First-principles data

Formula	Space group	Functional	Result
Cr2Rh6Ir	C2/m	r2SCAN	mean-field transition temperature TMF 387 K; Weiss temperature θW 384 K
CrV2B2	P4/mbm, #127	r2SCAN	mean-field transition temperature TMF 397 K; Weiss temperature θW 397 K
MoNb2Ti6	P-3m1, #164	r2SCAN	mean-field transition temperature TMF 595 K; Weiss temperature θW 456 K
FeBiBa2Se5	Pnma, #62	r2SCAN	mean-field transition temperature TMF 54 K; bandwidth of spin-wave excitations 6.5 meV; maximum spin wave speed c_max 2.9 km s⁻¹